First-principles data

Calculations on Ti2NbMoS8 (C2/m) with MACE-MPA-0 (machine-learned potential) yield a volume per atom of 19.3 Å³/atom.